compound & space group & system & theory & distance between the Si-C neighbours that the load stretches most (at 10% compressive strain) [Å] & distance between the Si-C neighbours that the load stretches most (at 12% compressive strain) [Å] & distance between the Si-C neighbours that the load stretches most (at 14% compressive strain) [Å] & distance between the Si-C neighbours that the load stretches most (at 16% compressive strain) [Å] & distance between the Si-C neighbours that the load stretches most (at 18% compressive strain) [Å] & distance between the Si-C neighbours that the load stretches most (at 20% compressive strain) [Å] \\
\hline
SiC & #186 & 4H, uniaxial compressive stress along [0001] & DFT (r2SCAN) & 1.858 & 1.855 & 1.853 & 1.853 & 1.855 & 1.861 \\